First-principles data

r²SCAN run on hexagonal La2MgAl3 (space group P63/mmc, hexagonal) finished: unscreened Drude plasma frequency ħω_p = 3.03 eV, lowest bare plasma energy over all polarisations = 2.94 eV, energy of the lowest-lying plasmon = 12.43 eV, quasi-static Q_LSPR (−ε1/ε2) at 633 nm = 0.04, solar absorptance of an opaque sample = 37 %, T_lum (film thickness 10 nm) = 15 %
r2SCAN+rVV10 run on Ba2ZnBi3 (space group Pmm2) finished: unscreened Drude plasma frequency ħω_p = 2.88 eV, lowest bare plasma energy over all polarisations = 2.01 eV, energy of the lowest-lying plasmon = 9.74 eV, solar absorptance of an opaque sample = 55 %, T_lum (film thickness 10 nm) = 31 %, width of the photon-energy range with hyperbolic dispersion = 0.00 eV
r²SCAN run on tetragonal NbNiCuZn (space group P4mm, tetragonal) finished: unscreened Drude plasma frequency ħω_p = 5.94 eV, lowest bare plasma energy over all polarisations = 4.74 eV, energy of the lowest-lying plasmon = 14.29 eV, quasi-static Q_LSPR (−ε1/ε2) at 633 nm = 0.53, solar absorptance of an opaque sample = 35 %, T_lum (film thickness 10 nm) = 34 %
r²SCAN run on tetragonal Ga5AlSn (space group P4/mmm, tetragonal) finished: unscreened Drude plasma frequency ħω_p = 8.72 eV, lowest bare plasma energy over all polarisations = 8.26 eV, energy of the lowest-lying plasmon = 13.80 eV, quasi-static Q_LSPR (−ε1/ε2) at 633 nm = 2.3, solar absorptance of an opaque sample = 12 %, T_lum (film thickness 10 nm) = 10 %
r2SCAN+rVV10 run on Ba2Sr4Bi3O2 (space group I4/mmm) finished: unscreened Drude plasma frequency ħω_p = 1.81 eV, lowest bare plasma energy over all polarisations = 0.75 eV, energy of the lowest-lying plasmon = 1.15 eV, optical transparency window width ΔE above the plasmon = 1.08 eV, solar absorptance of an opaque sample = 73 %, T_lum (film thickness 10 nm) = 76 %
r²SCAN run on hexagonal YRh6As4 (space group P-6m2, hexagonal) finished: unscreened Drude plasma frequency ħω_p = 2.64 eV, lowest bare plasma energy over all polarisations = 2.55 eV, energy of the lowest-lying plasmon = 20.70 eV, solar absorptance of an opaque sample = 49 %, T_lum (film thickness 10 nm) = 19 %, width of the photon-energy range with hyperbolic dispersion = 0.00 eV
r²SCAN run on tetragonal Ba2Ag3Ga4Sn (space group P-4m2, tetragonal) finished: unscreened Drude plasma frequency ħω_p = 4.29 eV, lowest bare plasma energy over all polarisations = 2.83 eV, energy of the lowest-lying plasmon = 11.18 eV, quasi-static Q_LSPR (−ε1/ε2) at 633 nm = 0.33, solar absorptance of an opaque sample = 38 %, T_lum (film thickness 10 nm) = 29 %
r²SCAN run on monoclinic Ca8RhZn2 (space group C2/m, monoclinic) finished: unscreened Drude plasma frequency ħω_p = 2.55 eV, lowest bare plasma energy over all polarisations = 2.37 eV, energy of the lowest-lying plasmon = 9.83 eV, quasi-static Q_LSPR (−ε1/ε2) at 633 nm = 0.66, solar absorptance of an opaque sample = 37 %, T_lum (film thickness 10 nm) = 43 %
r2SCAN+rVV10 run on TaMoSb (space group P4/nmm) finished: unscreened Drude plasma frequency ħω_p = 2.98 eV, lowest bare plasma energy over all polarisations = 2.40 eV, energy of the lowest-lying plasmon = 20.42 eV, solar absorptance of an opaque sample = 44 %, T_lum (film thickness 10 nm) = 17 %, width of the photon-energy range with hyperbolic dispersion = 0.00 eV
r²SCAN run on hcp Pd (space group P63/mmc, hexagonal) finished: unscreened Drude plasma frequency ħω_p = 6.58 eV, energy of the lowest-lying plasmon = 7.86 eV, quasi-static Q_LSPR (−ε1/ε2) at 633 nm = 0.67, solar absorptance of an opaque sample = 28 %, T_lum (film thickness 10 nm) = 22 %, width of the photon-energy range with hyperbolic dispersion = 0.00 eV; vs lab value: Pd (Fm-3m): plasma energy 6.5 eV (crystalline, Drude fit)
r²SCAN run on cubic Hf3Al3C (space group Fd-3m, cubic) finished: unscreened Drude plasma frequency ħω_p = 2.38 eV, energy of the lowest-lying plasmon = 16.71 eV, solar absorptance of an opaque sample = 45 %, T_lum (film thickness 10 nm) = 26 %, mean imaginary dielectric constant ε₂ due to interband transitions at wavelengths of 800 to 2500 nm = 39
r²SCAN run on tetragonal SrAu2InGa (space group I-4m2, tetragonal) finished: unscreened Drude plasma frequency ħω_p = 5.94 eV, lowest bare plasma energy over all polarisations = 5.01 eV, energy of the lowest-lying plasmon = 10.51 eV, quasi-static Q_LSPR (−ε1/ε2) at 633 nm = 0.87, solar absorptance of an opaque sample = 30 %, T_lum (film thickness 10 nm) = 32 %
r²SCAN run on orthorhombic Sr2AuIn3 (space group Fmmm, orthorhombic) finished: unscreened Drude plasma frequency ħω_p = 4.31 eV, lowest bare plasma energy over all polarisations = 3.42 eV, energy of the lowest-lying plasmon = 10.82 eV, quasi-static Q_LSPR (−ε1/ε2) at 633 nm = 0.53, solar absorptance of an opaque sample = 38 %, T_lum (film thickness 10 nm) = 36 %
r²SCAN run on BaAu4In2 (space group I4/mcm) finished: unscreened Drude plasma frequency ħω_p = 5.24 eV, lowest bare plasma energy over all polarisations = 4.59 eV, energy of the lowest-lying plasmon = 8.96 eV, quasi-static Q_LSPR (−ε1/ε2) at 633 nm = 0.26, solar absorptance of an opaque sample = 37 %, T_lum (film thickness 10 nm) = 24 %
r²SCAN run on monoclinic RhIr2Sn4 (space group C2/m, monoclinic) finished: unscreened Drude plasma frequency ħω_p = 4.16 eV, lowest bare plasma energy over all polarisations = 2.80 eV, energy of the lowest-lying plasmon = 15.86 eV, solar absorptance of an opaque sample = 48 %, T_lum (film thickness 10 nm) = 29 %, width of the photon-energy range with hyperbolic dispersion = 0.00 eV
r²SCAN run on Sc2MgPt (space group P4/mmm) finished: unscreened Drude plasma frequency ħω_p = 4.31 eV, lowest bare plasma energy over all polarisations = 3.35 eV, energy of the lowest-lying plasmon = 11.97 eV, quasi-static Q_LSPR (−ε1/ε2) at 633 nm = 0.38, solar absorptance of an opaque sample = 41 %, T_lum (film thickness 10 nm) = 37 %